HSE06 predicts that interstitial H near the interface of amorphous HfO2 on amorphous SiO2 (1.8 Å into the amorphous HfO2 from interface 1, bonded to 1 O at charge +1, bonded to 2 Hf at charge -1) (remark: one site in one model; a metastable level; the H stays a proton, with its electrons on the stack's own atoms; not converged with the cell's size; this method missed its lab check; includes rebonding) has an E − E_V of amorphous HfO2 for the vertical -1 → 0 transition of 0.22 eV, a relaxation energy after the vertical transition from charge -1 to 0 of 2.71 eV and a total mass-weighted displacement, 0/-1 of 22.3 amu^½ Å.